Task: estimate the DFT (r2SCAN) result for an O atom (bonded to 1 In, 1 Ga and 2 Zn; 3.05 Å from the defect) at an O vacancy (charge 0; the missing O was bonded to 1 In and 2 Ga; nearest metals In at 1.6 Å, Ga at 1.6 Å, Ga at 2.5 Å, Ga at 3.3 Å and Ga at 3.6 Å) in amorphous InGaZnO4 of low density (4.75 g/cm³) (remark: not checked against measurements; a learned potential made the glass; includes a lasting rearrangement of the glass; with the core hole its sign may differ).
Answer: ΔE_B(O 1s, initial state) with respect to the pristine-film O average 0.02 eV and defect-induced initial-state shift in the O 1s binding energy of the same atom -0.51 eV

Q: What does DFT (r2SCAN) give for an O atom (bonded to 2 In and 1 Ga; 3.84 Å from the defect) at interstitial H (charge -1; as a hydroxyl; nearest metals Zn at 2.5 Å, Zn at 2.5 Å, Zn at 2.6 Å, In at 2.7 Å and In at 2.7 Å) in amorphous In-Ga-Zn oxide (In:Ga:Zn = 2:1:3) (remark: not checked against measurements; a learned potential made the glass; metals trap two of the electrons, and in HSE06 such forms are almost never as stable as charge +1; includes a lasting rearrangement of the glass; without the cell's charged background, about 0.2 eV higher per unit of positive charge; with the core hole its sign may differ)?
A: The ΔE_B(O 1s, initial state) with respect to the pristine-film O average is -0.46 eV and the defect-induced initial-state shift in the O 1s binding energy of the same atom is 0.15 eV.

Q: What does DFT (r2SCAN) give for an O atom (bonded to 4 In; 3.16 Å from the defect) at interstitial H (charge +1; as a hydroxyl; nearest metals Ga at 2.3 Å, Ga at 2.5 Å, Zn at 2.7 Å, Ga at 3.3 Å and In at 3.3 Å) in amorphous In-Ga-Zn oxide (In:Ga:Zn = 2:1:2) (remark: not checked against measurements; a learned potential made the glass; includes a lasting rearrangement of the glass; without the cell's charged background, about 0.2 eV higher per unit of positive charge; with the core hole its sign may differ)?
A: The ΔE_B(O 1s, initial state) with respect to the pristine-film O average is 0.47 eV and the defect-induced initial-state shift in the O 1s binding energy of the same atom is 0.29 eV.

Q: What does DFT (r2SCAN) give for an O atom (bonded to 1 In and 3 Zn; 2.93 Å from the defect) at an O vacancy holding one H (charge -1; as H on metal; the missing O was bonded to 1 In and 3 Zn; nearest metals Zn at 1.8 Å, Zn at 2.1 Å, In at 2.2 Å, Zn at 2.4 Å and Zn at 3.3 Å) in amorphous In-Zn oxide (In:Zn = 1:1) (remark: not checked against measurements; a learned potential made the glass; it may ionize in a larger cell; metals trap two of the electrons, and in HSE06 such forms are almost never as stable as charge +1; without the cell's charged background, about 0.2 eV higher per unit of positive charge; with the core hole its sign may differ)?
A: The ΔE_B(O 1s, initial state) with respect to the pristine-film O average is 0.09 eV and the defect-induced initial-state shift in the O 1s binding energy of the same atom is 0.03 eV.